First-principles data

| Formula | Space group | Method | Result |
|---|---|---|---|
| Ba2Mg3Al | R-3m | HISS | calculated VBM–CBM gap 0.00 eV |
| CdHgZn6S8 | P3m1 | DFT (r2SCAN) | CBM effective mass 0.22 m0 |